Calculated properties

* magnesium selenide [#160]: r2SCAN+rVV10 and r2SCAN largest longitudinal e 0.40 C/m², largest longitudinal d 8.7 pC/N, largest shear d 12.7 pC/N, size of hydrostatic d 0.4 pC/N, largest longitudinal g 133 mV m/N, largest thickness coupling k2 3.2 %
* cotunnite-type tin(II) chloride: r2SCAN and r2SCAN+rVV10 electronic permittivity 4.73, ionic permittivity 54.5, refractive index 2.17, birefringence 0.202, reflectance below the gap 0.137, electronic polarisability 10.4 Å³ per formula unit
* LiSmCu₂P₂ [#164]: r2SCAN meta-GGA phonon energy below which half of the resistivity at 77 K lies 13 meV
* RbSb₂ [#12]: r2SCAN+rVV10 and r2SCAN strongest infrared line 91 cm-1, strongest infrared line's intensity 33.0 km/mol, total infrared intensity 108 km/mol, highest polar longitudinal frequency 186 cm-1
* MgHg₃Se₄ [#215], holes: HSE06+SOC Seebeck coefficient at 900 K (doping 1e+18 per cm³) 108 μV/K, Seebeck coefficient at 900 K (doping 1e+19 per cm³) 468 μV/K, Seebeck coefficient at 900 K (doping 1e+20 per cm³) 289 μV/K, Seebeck coefficient at 900 K (doping 1e+21 per cm³) 135 μV/K
* BaGaAlTe₄ [#125]: r2SCAN+rVV10 vibrational free energy (50 K) 22 meV/atom, vibrational free energy (100 K) 15 meV/atom, vibrational free energy (200 K) -13 meV/atom, vibrational free energy (298 K) -52 meV/atom, vibrational free energy (600 K) -215 meV/atom, vibrational free energy (1000 K) -491 meV/atom
* Ba₃PdAl₁₀O₂₀ [#12]: r2SCAN meta-GGA energy of formation -3.09 eV per atom
* Ba₂NiZrS₅ [#36]: r2SCAN+rVV10 (remark: without LO-TO splitting) top optical phonon 333 cm⁻¹